First-principles data

compound & space group & system & method & remark & result \\
\hline
a shorted capacitor of tetragonal (P4mm) BaTiO3 (001) between Pt(001) electrodes & - & 17 cation planes thick, ending in BaO, at -1% biaxial strain, fcc Pt strained to fit the film, abrupt single-domain model, at the interface that the polarization points away from & r2SCAN+rVV10 & not checked against measurements & distance between the film's outermost cation plane and the first electrode plane 2.70 Å; interface-plane rumpling on the electrode side 0.44 Å; electrode Bader charge (half nearest the interface) 0.05 e/nm²; average Bader charge per O atom in the film's outermost O layer -1.17 e; greatest out-of-plane protrusion of the film's O atoms past its interfacial cation layer 0.40 Å \\
reaction Mo((CH3)3CN)2(N(CH3)2)2(NH2)* + H* → Mo((CH3)3CN)2(N(CH3)2)(NH2)* + HN(CH3)2* on Mo/N-terminated β-Mo2N(001) & - & - & harmonic transition-state theory on RPBE//rev-vdW-DF2 & - & log10(k_f/s⁻¹) at 200 °C, per site at unit coverages 2.3; log10(k_f/s⁻¹) at 300 °C, per site at unit coverages 4.2; log10(k_f/s⁻¹) at 400 °C, per site at unit coverages 5.7; log10 k_b (s⁻¹ per site, unit coverages) at 300 °C -14.8 \\
amorphous indium gallium zinc oxide with an atomic ratio of In:Ga:Zn = 5:1:6 & - & In atom (bonded to 5 O; to 6 O without the defect; 2.27 Å from the defect) at an O vacancy holding one H (charge +1; as H on metal; the missing O was bonded to 4 In; nearest metals In at 1.9 Å, In at 2.3 Å, In at 2.3 Å, In at 2.4 Å and In at 3.8 Å) & LAK on r2SCAN geometries & such values missed their lab check, which had only other elements; a learned potential made the glass & quadrupole coupling constant C_Q of ¹¹⁵In 178 MHz \\
amorphous Si2N2O with 1.7 NH2, 3.4 OH and 3.4 NH per nm² & - & reaction O-H* + PCl3 → O-PCl2* + HCl, 1.18 nm² cell, gas at 10 Pa & transition-state theory on r2SCAN+rVV10 & this method missed its lab check on sticking probabilities; its edge-sharing tetrahedra may be unusually reactive; one patch of a glass that a learned potential made; the adsorbed by-product has given its proton to another atom; the slab has a lower form; with estimated vibrations & log10(net TOF / s⁻¹) at 150 °C, without competing reactions -7.5; log10(net TOF / s⁻¹) at 250 °C, without competing reactions -6.3; log10(net TOF / s⁻¹) at 350 °C, without competing reactions -5.4; log10(net TOF / s⁻¹) at 450 °C, without competing reactions -4.8 \\
gas-phase dissociative electron attachment e⁻ + APTES → Si(OEt)3⁻ + NH2CH2CH2CH2 & - & parent molecule: (3-aminopropyl)triethoxysilane & ωB97M-V//ωB97X-D3(BJ) & not checked against measurements & thermochemical threshold at 0 K 2.56 eV \\
a-InGaZnO₄ at a low density of 5.53 g/cm³ & - & O atom (bonded to 1 In, 2 Ga and 1 Zn at 1.85 to 2.50 Å), non-defective cell, melt-quench realization 8 & r²SCAN & such values missed their lab check; a learned potential made the glass & C_Q(¹⁷O) 2.74 MHz; EFG asymmetry parameter η 0.60 \\
Zn in fcc Cu: grain-boundary diffusion, Σ9 (221)[1-10] symmetric tilt & - & - & RPBE & the same calculation in r2SCAN missed its lab check & migration energy of the Zn–vacancy pair on Cu sites along [1-10] 0.39 eV; migration energy of the Zn–vacancy pair on Cu sites along [11-4] 0.42 eV; diffusion barrier of the Zn interstitial or interstitialcy along [1-10] 0.31 eV; diffusion barrier of the Zn interstitial or interstitialcy along [11-4] 0.44 eV \\
bare Ru(0001) & - & reaction [C3H7O]* + Hf(NMe2)4 → NMe2* + [C3H7O]Hf(NMe2)3 (Hf(NMe2)4 = tetrakis(dimethylamido)hafnium) at a full inhibitor layer of isopropanol (bound by iPrOH → C3H7O* + ½ H2; 3.8 per nm²), less one molecule per cell,, 1.57 nm² cell & r2SCAN+rVV10 & not checked against measurements & reaction energy before product desorption, relative to the separated reactants -1.09 eV; reaction energy between isolated reactants and isolated products 0.05 eV \\
H-covered Si(110) & - & reaction GaCH3(g) + H* → GaH(CH3)* (insertion in a surface bond) at a surface Si atom, 1.25 nm² cell & r2SCAN+rVV10 & so low a frequency is only rough & lower bound on the imaginary frequency of the transition state 142 cm⁻¹ \\
monoclinic HfO₂ & - & O-site As (AsO), charge 0, spin 1/2, on the O site with 3 Hf at a mean 2.08 Å, about C1 symmetry, nucleus: O with 4 Hf at 2.13 to 2.33 Å, 2.98 Å from the atom with the most spin & HSE & this charge is never the stable one & net p-electron spin within the atom's projector augmented-wave sphere 0.016 electrons \\
gas-phase reaction AlBrI2 → AlBrI + I & - & - & a collision-limit estimate on ωB97M-V//PBE0-D3(BJ) with Lindemann falloff & not checked against measurements & log10 of the upper-bound rate coefficient in s⁻¹ (300 °C, 100 Pa N₂ buffer gas) -15.6 \\
TiN & Fm-3m & ledge along [011] on the (100)-oriented surface, 1 ML step without reconstruction, from vicinal (5 -1 1) (w_terrace = 7.4 Å), 2nd most stable step-edge termination at mid-range μ in PBEsol, CN_min = 3 (Ti), ΔN_N = −0.5 per period referenced to bulk and terraces & RPBE on rescaled PBEsol geometries & such dipoles came out smaller than the few measured ones & step dipole moment per repeat unit (positive when it reduces the work function) -0.214 D \\
1.3×10²¹ cm⁻³ Sn-doped SiC (polytype 4H, P63mc, Si-site dopant fraction 2.78%) & - & uncharged dopants in a regular array, each on a hexagonal site next to 4 carbon atoms, r2SCAN lattice as before doping, 3m symmetry at the dopant, SOC ignored & LAK on r2SCAN geometries & not checked against measurements; another form is close in energy, and other methods may prefer it & E_V(doped) − E_V(undoped) with the host cores aligned 0.040 eV; retained spectral weight at the valence band maximum (VBM) 91 %; Sn character of the VBM 4.1 %; ΔE_CBM (doped minus undoped, host cores aligned) 0.010 eV; retained spectral weight at the conduction band minimum (CBM) 98 %; Sn character of the CBM 2.3 % \\
hydroxylated monoclinic ZrO₂(-111) with 4.5 bridging OH nm⁻² & - & reaction O-H* + MoCl5 → O-MoCl4* + HCl at a full inhibitor layer of butanethiol (bound by BuSH + OH* → C4H9S* + H2O; 3.0 per nm²), less one molecule per cell,, surface cell area 1.33 nm² & optB88-vdW//r2SCAN+rVV10 & not checked against measurements; from a constrained structure, not a true saddle; the true top may be higher & transition-state energy referenced to the reactants at infinite separation -0.69 eV; activation barrier from the adsorbed state 1.62 eV; shift of the transition-state energy by the inhibitor, inhibited less uninhibited surface, each at its best site 1.19 eV \\
the reaction H2* + O* → OH* + H* on Mo(110) precovered with 10.7 O per nm² & - & 1.12 nm² cell & harmonic transition-state theory on RPBE//rev-vdW-DF2 & the layer rearranges into a lower form than its reference; the layer has a lower arrangement that the search missed; the layer rearranges into a higher form than its reference, and a lower one may exist & log10 k_b (s⁻¹ per site, unit coverages) at 300 °C 0.1 \\
clean W(110) & - & HfCl4 adsorbed on a full inhibitor layer of butanoic acid (bound by nPrCOOH → C4H7O* + O* + ½ H2; 4.0 per nm²), less one molecule per cell,, surface cell area 1.48 nm² & optB88-vdW//r2SCAN+rVV10 & not checked against measurements & non-dissociative adsorption energy (negative if bound) -1.97 eV \\
Mg/Zr co-substituted wurtzite AlN with cation-site fractions of 16.7% Mg and 16.7% Zr & - & (0001) film, equibiaxial strain +1%, one SQS realization (Al₃₂Mg₈Zr₈N₄₈), single polarization domain & GGA-PBEsol & the same calculation in r2SCAN+rVV10 missed its lab check & substrate-clamped piezoelectric constant d33,f in the out-of-plane direction 15.62 pm/V \\
Sb-substituted Si₃Ge (P-4m2, 12.5% of the Ge sublattice, dopant concentration 1.5×10²¹ cm⁻³) & - & ordered alloy supercell, periodic charge-neutral doping, pristine r2SCAN lattice constants, SOC not included & LAK on r2SCAN geometries & the same calculation in HSE06 missed its lab check; the sampled k-points may miss some valleys & Fermi energy measured from the top of the valence band 1.371 eV; optical (conductivity) effective mass of electrons 0.468 m_e; bare plasma frequency ω_p 2.11 eV \\
amorphous Al₂O₃ surface bearing 7.2 OH groups per nm² & - & reaction acetone → C3H5O* + H* (as an enolate), surface cell area 1.11 nm² & ωB97M-V//r2SCAN+rVV10 & r2SCAN+rVV10 missed its lab check on barriers; a lower path may exist; includes a surface proton's move; one patch of a glass that a learned potential made; other bonds change too; the slab has a lower form & activation barrier from the adsorbed state 1.27 eV \\
one Cd atom on unsupported monolayer h-BN with a four-atom pore (one B and its three neighbours missing) & - & - & rev-vdW-DF2 on r2SCAN+rVV10 geometries & the same calculation in r2SCAN+rVV10 missed its lab check & E_ads at the most favorable site, referenced to the isolated atom, positive for binding 0.13 eV; energy at the top of the pass-through barrier, relative to the atom far from the sheet 2.64 eV; energy at the most stable site relative to an adatom on the pristine sheet 0.00 eV; energy relative to an adatom on the pristine sheet at the transition state for passing through 2.77 eV \\
aqueous [IrCl₅(H₂O)]²⁻ ion & - & octahedrally coordinated, singlet spin state & B3LYP-D4/C-PCM with no outer waters & - & shortest bond distance d(Ir–Cl) 2.363 Å; largest iridium–chlorine bond distance 2.409 Å; length of the Ir–O(aqua) bond 2.147 Å \\
gaseous ZrCpMe2 & - & name: (cyclopentadienyl)dimethylzirconium & ωB97M-V//ωB97X-D3(BJ) & not checked against measurements & vertical ionization potential 6.16 eV; adiabatic ionisation potential (AIP) 5.93 eV; vertical first electron affinity 0.16 eV \\
complex of PtClF₅ with AlCl₂F formed when PtF₆ and AlCl₃ exchange ligands in the gas phase & - & triplet multiplicity & ωB97X-D3(BJ) & - & ΔS(298 K, 1 bar) relative to separated reactants -136.6 J/(mol K); length of the extra fluorine-aluminum bond connecting the two reaction partners 1.77 Å; Mayer bond order of the additional F–Al bond between the two reactants 0.72; length of the extra fluorine-chlorine bond connecting the two reaction partners 4.13 Å; Mayer bond order of the additional F–Cl bond between the two reactants 0.13; sum of Hirshfeld charges on the atoms of the first reactant -0.43 e \\
CuCl(110) & - & ligand transfer Cl* + CF3COOH → CF3COO* + HCl, which hands CF3COO to a top Cu atom (originally bonded to 3 Cl), 1.60 nm² cell & r2SCAN+rVV10 & not checked against measurements; the whole slab distorted, so it may not be the real surface & pre-reaction adsorption energy, negative for a bound state -0.68 eV; ΔE_rxn (separated reactants → separated products, lowest-energy surface configuration found) 0.46 eV \\
amorphous In-Ga oxide (In:Ga = 2:1) & - & O atom (bonded to 2 In and 1 Ga at 1.83 to 2.13 Å), defect-free, quenched sample 1 & LAK on r2SCAN geometries & such values missed their lab check; a learned potential made the glass & C_Q(¹⁷O) 4.72 MHz \\
brookite TiO2 with 4 Zr for Ti in 8 formula units & - & one quasi-random cell, stress-free, space group P1 & HSE06 on r2SCAN+rVV10 geometries & not checked against measurements; the brookite cell is partly reconstructed; the brookite cell's phonons weren't tested & calculated band gap 4.46 eV \\
interstitial O in the subsurface of Si-terminated C54-TiSi₂(111) & - & axes a < b < c, the most weakly bound atom of an adsorbed layer of 10.3 O atoms/nm² (7 per cell), with the others left on the surface, most stable site 2.15 to 4.3 Å deep & RPBE on rescaled rev-vdW-DF2 geometries & the same calculation in rev-vdW-DF2 missed its lab check on pure metals; the clean surface is partly reconstructed; reference state: metastable, as a structure with one of the layer's atoms under the surface lies lower & E − E(O on surface) 2.39 eV \\
the gas-phase dissociation CoCl2(NHMe2)⁺ → CoCl2⁺ + HNMe2 & - & - & ωB97M-V//ωB97X-D3(BJ) & not checked against measurements & fragmentation energy at 0 K 2.99 eV \\
amorphous In-Zn oxide (In:Zn = 5:1) & - & In atom (bonded to 5 O at 2.07 to 2.27 Å) (the higher in coupling of 2 such), defect-free, quenched sample 2 & r²SCAN & such values missed their lab check, which had only other elements; a learned potential made the glass & quadrupole coupling constant C_Q of ¹¹⁵In 278 MHz; EFG asymmetry parameter η 0.06 \\
GaN (wurtzite), Sc content 8.33% of cation sites & - & (0001) epitaxial film, +1% biaxial strain, alloy modeled by one Ga₄₄Sc₄N₄₈ SQS & r²SCAN & not checked against measurements & piezoelectrically stiffened longitudinal sound velocity along the c axis 7.70 km/s \\
Ge(111), with one H on each top Ge atom & - & etch step (*Ge)SiI3 + I2(g) → *GeI + SiI4(g) (I2 breaking the last Si-Ge back bond), 1.25 nm² cell & HSE06-D3(BJ)//r2SCAN+rVV10 with a ωB97M-V cluster correction & not checked against measurements & pre-reaction adsorption energy (negative = favorable) -0.58 eV; ΔE_rxn with reactants and products at infinite separation -1.07 eV; relative energy of the adsorbed product state (separated reactants = 0) -1.75 eV; desorption energy of the gas-phase product 0.68 eV \\
Au₂PbP₂ & Cmcm & after r2SCAN structural relaxation, unit cell with a < c < b & r2SCAN + Boltzmann transport with a constant mean free path & not checked against measurements & three-axis-averaged transverse orbital Δρ/ρ(0) at Bℓ = 100 T nm (ℓ the mean free path) 1.7 %; three-axis-averaged transverse orbital Δρ/ρ(0) at Bℓ = 1000 T nm (ℓ the mean free path) 39 %; longitudinal orbital magnetoresistance Δρ/ρ at Bℓ = 100 T nm, averaged over three axes 0.68 %; longitudinal orbital magnetoresistance Δρ/ρ at Bℓ = 1000 T nm, averaged over three axes 12 % \\